r2SCAN gives TaNi7 (I4/mmm) a ΔHf of -0.1 eV per atom.

HSE06 gives CsSm2CuS4 (Cmcm) (remark: with a line 74% as strong at 119 cm⁻¹) a wavenumber of the most intense Raman band calculated with HSE06 of 249 cm-1.

r2SCAN predicts that RbNaTa2O6 (P4/mmm) has a net magnetization of 0.0 μ_B/atom.

r2SCAN gives Ba5GeBr5 (C2/m) an rms electron velocity at the Fermi level of 4.22 10⁵ m/s, an ωp,a of 1.80 eV, a plasma frequency ωp along b of 2.20 eV and a c-axis plasma frequency of 1.82 eV.

PBEsol predicts that the (100) surface of SrZnBi2 (I4/mmm) has an E_surf of 0.5 J m-2.

r²SCAN+rVV10 gives Li2Tl2GeTe4 (Ibam) a bulk elastic modulus of 20 GPa.

Boltzmann equation in r²SCAN, with S's mass set to 79 gives MgBe2S3 (Cc) (temperature: 300, mass of: S, mass: 79.0) an off-diagonal share of the phonon thermal conductivity at 300 K from r2SCAN Boltzmann transport with one atomic species assigned a different mass of 0.93 %, a Γ_4ph/Γ_total of heat-carrying phonons at 300 K (r2SCAN, BTE, mass of one element changed) of 6.0 %, a mean free path above which phonons carry half of the heat at 300 K (Boltzmann transport equation, r²SCAN, altered mass for one element) of 140.3 nm, a κph,a (300 K, r2SCAN BTE, modified mass for one atomic species) of 23.61 W/m·K, a phonon thermal conductivity along the b axis at T = 300 K from r²SCAN Boltzmann transport calculations with the mass of one atomic species modified of 22.82 W/m·K and a r²SCAN Boltzmann transport lattice thermal conductivity κ_lat along c at 300 K with an artificial mass for one element of 23.87 W/m·K.

DD-r²SCANH with spin-orbit coupling gives Ca2P2Se6 (P2_1/c) a DD-r²SCANH direct–fundamental gap difference Eg,dir − Eg of 0.03 eV.